First-principles data

According to sX-LDA, Au_Cu in delafossite copper indium oxide [R3̄m] (on 1 of 7 sublattice sites) has a calculated widest gap near the Fermi level of 1.595 eV and a calculated gap between filled and empty levels of 1.595 eV.
According to hybrid DFT (HSE06), K₃NiO₂ [P4₁2₁2] has a calculated widest gap near the Fermi level of 2.694 eV, a calculated gap between filled and empty levels of 2.694 eV and a largest spin moment on one atom of 0.932 μB.
At the LC-ωPBE level, Ca6Ge2O [P21/c] shows a calculated widest gap near the Fermi level of 4.992 eV and a calculated gap between filled and empty levels of 4.992 eV.
According to HISS, S_O in BaB₂PbO₆ [R3̄] (on 1 of 24 sublattice sites) has a calculated widest gap near the Fermi level of 3.754 eV and a calculated gap between filled and empty levels of 3.754 eV.
At the hybrid DFT (HSE06) level, v_Pt (q = 0) (site 2 of 3) in PtSe [P4₂/m] (32 atoms/cell) shows a calculated widest gap near the Fermi level of 0.710 eV and a calculated gap between filled and empty levels of 0.000 eV.
At the M08-HX level, Ac₂FeN₃ [Immm] shows a calculated widest gap near the Fermi level of 3.070 eV, a calculated gap between filled and empty levels of 3.070 eV and a largest spin moment on one atom of 3.189 μB.
At the DFT-PBEsol level, Xeᵢ (q = 0) in Cs₂MgFeC₆N₆ [Fm3̄m] (32 atoms/cell) shows a calculated widest gap near the Fermi level of 3.706 eV and a calculated gap between filled and empty levels of 3.706 eV.
According to hybrid DFT (HSE06), AgTe₃I [Pmna] has a calculated widest gap near the Fermi level of 1.900 eV and a calculated gap between filled and empty levels of 1.900 eV.